Computed values

Compound	Symmetry	Case	Theory	Ionization energy [eV]
MgAgCl3 (001) surface	P2_1/m, #11	17.7 Å film	BEEF-vdW	6.75
ScAlO3 (010) surface	P2_1/m, #11	6.5 Å film	HSE12s	6.60